Simulation summary

Mo((CH3)3CN)2(N(CH3)2)2* dissociating to Mo((CH3)3CN)2(N(CH3)2)* + N(CH3)2* on Mo(321) with θ(O) = 7.8 nm⁻², 1.67 nm² cell
functional: rev-vdW-DF2
remark: this method missed its lab check on clean surfaces' barriers; the layer rearranges into a higher form than its reference, and a lower one may exist; it may split as it lands
activation barrier from the adsorbed reactant: 0.56 eV

reaction Ir(MeCp)(cod)* → Ir(cyclo[CCH2CH2CHCHCH2CH2CH])(MeCp)* + H* on Ir(111) precovered with 3.7 NH per nm², 1.61 nm² cell, cod: 1,5-cyclooctadiene
functional: rev-vdW-DF2
remark: this method missed its lab check on clean surfaces' barriers; the layer has a lower arrangement that the search missed; the search may have missed a lower arrangement of the layer
activation barrier from the adsorbed reactant: 1.04 eV